DFT results

According to detailed balance with unit sticking on rev-vdW-DF2, the SiH2F2 adsorbate on Mo(111) (remark: this method missed its lab check on binding energies; some starts fell apart, so it may be short-lived) has a desorption rate constant at 200 °C, log10(k/s⁻¹) of 1.0, a desorption rate constant at 300 °C, log10(k/s⁻¹) of 3.6 and a desorption rate constant at 400 °C, log10(k/s⁻¹) of 5.5.